- FeCuGa₂ (#123): DFT-LDA net magnetic moment 0.30 μB per atom
- K2Ti4O9 (C2/m), -1.2% uniaxial strain along [010]: GGA-PBEsol energy relative to the unstrained cell 1.063 meV/atom, uniaxial stress, positive in tension -2.141 GPa
- ordered MgSe₀.₈Te₀.₂ (#87): r²SCAN (remark: doubtful) mean electron effective mass 0.29 electron masses
- TaNb₂TiCo₈ (#156): GGA-PBEsol density of states within about 0.4 eV of the Fermi level 1.420 states/eV per atom, spin polarisation near the Fermi level -7.29 %, shear modulus (Hill average) 103.5 GPa, Young's modulus (Hill average) 272.4 GPa, elastic constant C11 411.2 GPa, elastic constant C12 153.3 GPa
- Ni3P-type Ta₃Ge, +3% biaxial strain in the (001) plane, other dimensions held: GGA-PBEsol density of states within about 0.4 eV of the Fermi level 0.680 states/eV per atom, energy relative to the unstrained cell 42.92 meV/atom, mean in-plane stress, positive in tension 12.75 GPa
- ZrVMoN₃ (#107), on the lattice of ZrTiMoN3: r²SCAN (remark: doubtful: the cells may be in different spin or electronic states, so their differences needn't come from the stated change) mean distance to the nearest neighbour 2.103 Å, mean distance from the V site to its 6 nearest neighbours 2.201 Å
- ordered VS₀.₅Se₁.₅ (#31), +3% biaxial strain in the (001) plane: r2SCAN+rVV10 net magnetic moment 0.37 μB per atom
- ordered NbGa₀.₇₅Al₀.₂₅ (#25): GGA-PBEsol density of states within about 0.2 eV of the Fermi level 0.275 states/eV per atom, shear modulus (Hill average) 80.51 GPa, Young's modulus (Hill average) 208.0 GPa, Poisson's ratio (Hill average) 0.292, longitudinal speed of sound in a polycrystal 5.937 km/s, transverse speed of sound in a polycrystal 3.220 km/s
- Ti₄NbCo₅ (#123), at 4 GPa: r²SCAN (remark: doubtful) density of states within about 0.2 eV of the Fermi level 0.724 states/eV per atom, largest spin moment on one atom 1.230 μB
- ordered Sc₂P₀.₅As₀.₅Bi (#10), -3% biaxial strain in the (010) plane: OFR2 calculated band gap 0.00 eV
- CrGa (Pm-3m): GGA-PBEsol density 7.408 g/cm³, mean distance to the nearest neighbour 2.607 Å, lattice constant a 3.010 Å, mean distance from the Ga site to its 8 nearest neighbours 2.607 Å
- Hf₄Fe₃Ir (#123): GGA-PBEsol net magnetic moment 0.10 μB per atom